DFT results

crystal  symmetry  system  functional  remark  result
clean (0001) facet of Ru  -  reaction RuO4 → RuO3* + O* at a full inhibitor layer of thiophene (bound by thiophene → C4H4S*; 2.5 per nm²), 1.57 nm² cell, gas at 10 Pa  transition-state theory on r2SCAN+rVV10  not checked against measurements; an unconfirmed saddle; other bonds change too; with estimated vibrations  log10 of the net rate per site in s⁻¹ at 150 °C, ignoring competing reactions 4.3; log10 of the net rate per site in s⁻¹ at 250 °C, ignoring competing reactions 4.2; log10 of the net rate per site in s⁻¹ at 350 °C, ignoring competing reactions 4.0
bare Si₀.₅Ge₀.₅(100) slab whose surface dimers are buckled with p(2×2) periodicity  -  reaction PH3 → PH2* + H*, 1.22 nm² cell  r2SCAN+rVV10  this method missed its lab check on barriers; a lower path may exist; one random arrangement of the alloy  activation energy from the adsorbed state 0.51 eV; saddle-point energy relative to the isolated reactants -0.76 eV
graphite(0001)  -  one impact of a neutral 42 eV Ar atom, incident along the normal, on a line that passes 0.70 Å from C at the top and 0.72 Å from C at the top, slab at 0 K, depths below the host's highest atom, negative above it  r2SCAN molecular dynamics  one trajectory, not a mean  increase in potential energy at t = 171.7 fs 13.38 eV; increase in potential energy at t = 254.2 fs 12.46 eV
isolated Cu adatom on W(110) with 25% Cr in the top layer  -  -  PBEsol  the added element's arrangement is assumed  shortest interatomic distance to Cr at the equilibrium adsorption site (lowest in energy) 2.37 Å; vertical adatom height in the most favourable adsorption site, referenced to the clean surface's outermost atom 1.72 Å; Bader charge at the most stable site -0.27 e; adatom spin moment magnitude (Hirshfeld) at the preferred adsorption site 0.00 Bohr magnetons
a-InGaZnO₄ model prepared by cooling at 270 K/ps  -  O atom (bonded to 2 In and 1 Ga; 3.10 Å from the defect) at an O vacancy (charge +2; the missing O was bonded to 1 In, 1 Ga and 2 Zn; nearest metals Zn at 1.6 Å, In at 2.3 Å, Zn at 2.3 Å, Ga at 2.7 Å and In at 3.4 Å)  r2SCAN  not checked against measurements; a learned potential made the glass; without the cell's charged background, about 0.2 eV higher per unit of positive charge; with the core hole its sign may differ  initial-state oxygen 1s core-electron binding energy minus its mean value in the film without defects -0.28 eV; initial-state chemical shift of the O 1s XPS binding energy from the same atom's defect-free value -0.25 eV
amorphous Ta2O5 with 4.7 OH per nm², carrying the product of O-H* + Ru(tmm)(CO)3 → O-Ru(CO)3(tmm·H)*  -  H2 adsorbed, 1.27 nm² cell  r2SCAN+rVV10  one patch of a glass that a learned potential made; the slab has a lower form  difference in cell dipole moment, after minus before adsorption (positive if its positive end points outward) 0.11 e Å; ZPVE contribution to the adsorption energy 0.05 eV; harmonic-limit adsorption entropy at 250 °C, 1 bar -68 J/(mol K)
coherent rutile TiO₂/HfO₂ multilayer with periodic (110) stacking  -  2 and 2 cation planes in turn, stress-free, space group P-1, the ideal rutile cell's axes a ≤ b, single domain at 0 K and fixed strain  PBEsol  the same calculation in r2SCAN+rVV10 missed its lab check; undoped rutile TiO2 comes out much too soft  mean zero-frequency dielectric permittivity ε(0) 51.3; out-of-plane static dielectric constant 44.4; static relative permittivity along the a axis 33.8; static κ along the b axis 35.1; static dielectric constant along c 85.2
Mo/Cu(111) (single adatom, 1.5% biaxial compression)  -  -  RPBE  the same calculation in r2SCAN+rVV10 missed its lab check on metal adatoms  adsorption energy relative to the free atom (negative = bound) -1.993 eV
a-Ga-Zn-O (cation ratio Ga:Zn = 1:2)  -  O atom (bonded to 1 Ga and 3 Zn; 3.58 Å from the defect) at interstitial H (charge -1; as a hydroxyl; nearest metals Zn at 2.5 Å, Zn at 2.7 Å, Zn at 2.8 Å, Ga at 2.9 Å and Ga at 3.0 Å)  HSE06 on r2SCAN geometries  such values missed their lab check; a learned potential made the glass; it may ionize in a larger cell; metals trap two of the electrons, and in HSE06 such forms are almost never as stable as charge +1  ¹⁷O NMR quadrupolar coupling parameter C_Q -1.87 MHz
reaction chain-C6* → 2 CCC* on Al/Ni-terminated NiAl(110)  -  chain-C6: a chain of bare carbon atoms  optB88-vdW//rev-vdW-DF2  not checked against measurements  surface reaction energy ΔE, each adsorbate in its own cell 0.56 eV
gaseous IrH(CO)2  -  name: dicarbonylhydridoiridium  r2SCAN-D4//ωB97X-D3(BJ)  not checked against measurements  vertical IP 8.65 eV; IP_ad 8.36 eV; vertical electron affinity 1.42 eV; adiabatic electron affinity (EA_a) 1.83 eV; vertical detachment energy of the anion 2.26 eV
gas-phase reaction CH3C(O)OH + Si(CH3)(OSiH3)3 → CH4 + Si(OSiH3)3(OC(O)(CH3))  -  second reactant: a molecular model of a methyl; surface modeled: a low-k organosilicate  ωB97X-D3(BJ)  -  entropy change of the reaction at 298 K and 1 bar -38.0 J/(mol K); zero-point vibrational energy contribution to the heat of reaction -2.7 kJ mol⁻¹
CH₃CH₂OH(ads) → CH₃CH₂O(ads) + H(ads) on the Ir(111) surface  -  -  RPBE//rev-vdW-DF2  -  activation energy from the adsorbed reactant 0.74 eV; E_TS − E(gas-phase reactant) 0.78 eV
a 3-atom Rh cluster on bare β-Si3N4(0001)  -  lowest form found, unreacted with the surface  PBEsol  the same calculation in r2SCAN+rVV10 missed its lab check; the surface is metastable, as it has a lower form  cluster binding energy per atom vs. separated adatoms on the surface (positive = bound) 0.14 eV; adatom detachment energy (one atom, final state an isolated adatom) 0.16 eV; energy per atom above the bulk-metal reference 0.66 eV; mean adsorption energy per atom relative to free atoms (positive = exothermic) 6.02 eV
bare TiN(100)  -  N atom (bonded to 2 C and Si, and to Ti of the surface; one of 2 alike) of intact adsorbed SiH(NMe2)3, coverage 0.86 per nm²  r2SCAN on r2SCAN+rVV10 geometries  -  Bader atomic charge q(N) in the electronic ground state -1.41 e; full span of initial-state N 1s XPS shifts within the set of like atoms (highest − lowest) 0.30 eV
gaseous FeBr  -  -  ωB97M-V//PBE0-D3(BJ)  a ground state's spin is unsure  energy of the sextet relative to the quartet 17.1 kJ/mol
o-Hf₀.₅Zr₀.₅O₂(100)/a-SiO₂ heterostructure  -  Si atom (bonded to 3 O at 1.65 to 1.75 Å and 1 Hf at 2.68 Å; 1.4 Å from the defect's centre; 0.3 Å into the amorphous SiO2 from the interface) at an O vacancy (charge -2; 0.3 Å into the orthorhombic Hf0.5Zr0.5O2 from the interface) in a stack  PBEsol ΔSCF on HSE06 geometries  atoms' shifts narrowly missed their lab check; one small model of the interface; the alloy is an ordered stand-in; the frozen core made Si's shifts 12% too large in test molecules  Si 2p XPS peak shift toward higher binding energy from the average position inside the amorphous SiO₂ before the defect is introduced -2.76 eV; initial-state term of the Si 2p XPS chemical shift, measured from the mean peak position within the amorphous SiO₂ layer of the model without the defect -1.46 eV; Si 2p CLS, screening part (ref. mean line inside defect-free a-SiO₂) -1.30 eV
gaseous Ti(OiPr)2  -  name: diisopropoxotitanium  ωB97M-V//ωB97X-D3(BJ)  -  ground-state multiplicity 3
YPdPb  P-62m, No. 189  r2SCAN structure  LAK  -  ρλ along the a axis at constant λ 56.1 ×10⁻¹⁶ Ω m²; resistivity–mean free path product for transport along c, constant-λ approximation 12.9 ×10⁻¹⁶ Ω m²; ρλ product (constant mean free path, from the direction-averaged conductivity) 26.5 ×10⁻¹⁶ Ω m²
Pca2₁ HfO₂ with an uncompensated oxygen-vacancy concentration of 1.56% of the O sublattice  -  clamped to the polar phase's (111) plane at 0% biaxial strain, in its own lowest orientation, Hf32O63 cell  PBEsol  not checked against measurements  energy referenced to the polar Pca21 film 0.0 meV per formula unit
orthorhombic iridium monosilicide  -  r2SCAN structure, axes b < a < c  HSE06  the lattice has imaginary phonons at 295 K in one or more functionals  ballistic conductance per unit area across the (001) plane 0.297 ×10¹⁵ S/m²; ballistic conductance per unit area across the (100) plane 0.163 ×10¹⁵ S/m²; ballistic conductance per unit area across the (010) plane 0.673 ×10¹⁵ S/m²; ballistic conductance per unit area across the (110) plane 0.586 ×10¹⁵ S/m²; ballistic conductance per unit area across the (101) plane 0.221 ×10¹⁵ S/m²; ballistic conductance per unit area across the (011) plane 0.622 ×10¹⁵ S/m²
the gas-phase dissociative electron attachment e⁻ + GeMeI → GeMe⁻ + I  -  -  ωB97M-V//ωB97X-D3(BJ)  not checked against measurements  thermochemical threshold at 0 K 2.08 eV
gas-phase electron-impact dissociative ionization e + CF₃COOH → CF₃⁺ + HOCO + 2e  -  parent molecule: trifluoroacetic acid  CCSD(T)//ωB97X-D3(BJ)  -  thermochemical threshold at 0 K 12.93 eV
hydrogen–selenium neutral-atom pair in isolation  -  lowest electronic state found, positive if the Se end is positive  scalar-relativistic r2SCAN  -  dipole moment function μ(R) at R = 0.05 Å -0.29 D; dipole moment function μ(R) at R = 0.07 Å -0.29 D; dipole moment function μ(R) at R = 0.1 Å -0.22 D; dipole moment function μ(R) at R = 0.125 Å -0.19 D; dipole moment function μ(R) at R = 0.15 Å -0.19 D; dipole moment function μ(R) at R = 0.2 Å -0.25 D